Within G0W0@ωB97X-D3(BJ)//ωB97X-D3(BJ), gaseous FeCpCl(CO) (name: carbonylchloro(cyclopentadienyl)iron) (remark: not checked against measurements; a ground state's spin is unsure) is found to have a binding energy of occupied level 19, counted from the highest, with levels of like energy grouped of 14.6 eV, a binding energy of occupied level 20, counted from the highest, with levels of like energy grouped of 16.2 eV, a binding energy of occupied level 21, counted from the highest, with levels of like energy grouped of 16.5 eV, a binding energy of occupied level 22, counted from the highest, with levels of like energy grouped of 18.2 eV, a binding energy of occupied level 23, counted from the highest, with levels of like energy grouped of 18.7 eV and a binding energy of occupied level 24, counted from the highest, with levels of like energy grouped of 19.6 eV.
gaseous CrO2(OEt)2 (name: diethoxodioxochromium) was studied in G0W0@ωB97X-D3(BJ)//ωB97X-D3(BJ) (remark: not checked against measurements), where its binding energy of occupied level 19, counted from the highest, with levels of like energy grouped equals 24.4 eV, its binding energy of occupied level 20, counted from the highest, with levels of like energy grouped equals 28.6 eV and its binding energy of occupied level 21, counted from the highest, with levels of like energy grouped equals 30.9 eV.